Relaxed structures from a DFT study of the recoil ejection of GeH from the surface of Ge(100)-(2×1), with one H on each dimer atom

They can include metastable forms, forms that only their symmetry keeps from distorting, and reference structures, such as a clean host or a free molecule. Many lattices were held, and may come from another functional. Learned potentials proposed many of the starting structures, and made any amorphous part.

A slab (56 Ge and 24 H atoms), relaxed in PBEsol with the first 32 atoms held:
80
Lattice="11.3135 0 0 0 11.3135 0 0 0 24.7" pbc="T T F"
H 3.677 0.849 2.007
H 9.331 0.846 2
H 4.808 1.98 2.007
H 10.467 1.982 2
H 0.846 3.674 2
H 6.505 3.677 2.007
H 1.982 4.811 2
H 7.637 4.808 2.007
H 3.674 6.503 2
H 9.334 6.505 2.007
H 4.811 7.639 2
H 10.465 7.637 2.007
H 0.849 9.334 2.007
H 6.503 9.331 2
H 1.98 10.465 2.007
H 7.639 10.467 2
Ge 2.828 0 2.937
Ge 8.485 0 2.937
Ge 0 2.828 2.937
Ge 5.657 2.828 2.937
Ge 2.828 5.657 2.937
Ge 8.485 5.657 2.937
Ge 0 8.485 2.937
Ge 5.657 8.485 2.937
Ge 1.414 1.414 4.352
Ge 7.071 1.414 4.352
Ge 4.243 4.243 4.352
Ge 9.899 4.243 4.352
Ge 1.414 7.071 4.352
Ge 7.071 7.071 4.352
Ge 4.243 9.899 4.352
Ge 9.899 9.899 4.352
Ge 11.291 0.022 5.773
Ge 8.507 2.807 5.774
Ge 2.804 2.853 5.775
Ge 0.023 5.634 5.775
Ge 5.634 5.68 5.774
Ge 2.851 8.463 5.773
Ge 8.46 8.51 5.775
Ge 5.681 11.289 5.774
Ge 4.243 1.414 7.114
Ge 7.071 4.244 7.118
Ge 9.899 7.073 7.116
Ge 1.414 9.899 7.117
Ge 9.9 1.416 7.279
Ge 1.412 4.243 7.286
Ge 4.242 7.073 7.282
Ge 7.071 9.901 7.286
Ge 2.829 0 8.498
Ge 5.657 2.827 8.497
Ge 8.487 5.657 8.499
Ge 0.001 8.485 8.499
Ge 8.488 0.003 8.756
Ge -0.001 2.827 8.759
Ge 2.829 5.658 8.757
Ge 5.657 8.484 8.758
Ge 1.496 1.335 10.068
Ge 6.99 1.494 10.068
Ge 4.324 4.163 10.066
Ge 9.817 4.32 10.069
Ge 7.153 6.991 10.067
Ge 1.333 7.15 10.069
Ge 9.98 9.82 10.066
Ge 4.16 9.978 10.067
Ge 5.124 0.53 11.338
Ge 3.358 2.302 11.342
Ge 7.953 3.357 11.342
Ge 6.188 5.127 11.339
Ge 10.78 6.186 11.339
Ge 9.014 7.958 11.34
Ge 2.294 9.017 11.338
Ge 0.528 10.786 11.34
H 5.511 0.148 12.801
H 2.971 2.684 12.806
H 8.343 2.975 12.806
H 5.802 5.511 12.802
H 11.168 5.803 12.802
H 8.628 8.34 12.805
H 2.682 8.632 12.8
H 0.143 11.169 12.805

A slab (56 Ge and 24 H atoms), relaxed in RPBE with the first 32 atoms held:
80
Lattice="11.3135 0 0 0 11.3135 0 0 0 24.7" pbc="T T F"
H 3.677 0.849 2.007
H 9.331 0.846 2
H 4.808 1.98 2.007
H 10.467 1.982 2
H 0.846 3.674 2
H 6.505 3.677 2.007
H 1.982 4.811 2
H 7.637 4.808 2.007
H 3.674 6.503 2
H 9.334 6.505 2.007
H 4.811 7.639 2
H 10.465 7.637 2.007
H 0.849 9.334 2.007
H 6.503 9.331 2
H 1.98 10.465 2.007
H 7.639 10.467 2
Ge 2.828 0 2.937
Ge 8.485 0 2.937
Ge 0 2.828 2.937
Ge 5.657 2.828 2.937
Ge 2.828 5.657 2.937
Ge 8.485 5.657 2.937
Ge 0 8.485 2.937
Ge 5.657 8.485 2.937
Ge 1.414 1.414 4.352
Ge 7.071 1.414 4.352
Ge 4.243 4.243 4.352
Ge 9.899 4.243 4.352
Ge 1.414 7.071 4.352
Ge 7.071 7.071 4.352
Ge 4.243 9.899 4.352
Ge 9.899 9.899 4.352
Ge 11.297 0.016 5.831
Ge 2.811 2.845 5.832
Ge 8.501 2.812 5.831
Ge 0.016 5.641 5.832
Ge 5.64 5.673 5.832
Ge 2.845 8.469 5.831
Ge 8.468 8.502 5.832
Ge 5.673 11.297 5.832
Ge 4.242 1.415 7.238
Ge 7.071 4.243 7.239
Ge 9.899 7.071 7.239
Ge 1.414 9.899 7.239
Ge 9.9 1.415 7.381
Ge 1.414 4.243 7.382
Ge 4.242 7.071 7.382
Ge 7.071 9.9 7.382
Ge 2.828 0.001 8.67
Ge 5.657 2.828 8.67
Ge 8.485 5.657 8.671
Ge 0 8.485 8.671
Ge 8.485 0.001 8.905
Ge 0 2.828 8.906
Ge 2.828 5.657 8.905
Ge 5.656 8.485 8.905
Ge 1.488 1.341 10.275
Ge 6.997 1.488 10.275
Ge 4.316 4.17 10.275
Ge 9.825 4.315 10.276
Ge 7.145 6.998 10.275
Ge 1.34 7.144 10.276
Ge 9.972 9.827 10.275
Ge 4.168 9.973 10.275
Ge 5.141 0.515 11.602
Ge 3.342 2.316 11.603
Ge 7.97 3.343 11.604
Ge 6.171 5.143 11.603
Ge 10.798 6.171 11.603
Ge 8.999 7.972 11.603
Ge 2.312 9.001 11.603
Ge 0.514 10.8 11.603
H 5.577 0.081 13.047
H 2.906 2.751 13.048
H 8.407 2.908 13.049
H 5.735 5.578 13.048
H 11.234 5.736 13.048
H 8.563 8.407 13.048
H 2.749 8.566 13.048
H 0.078 11.236 13.049
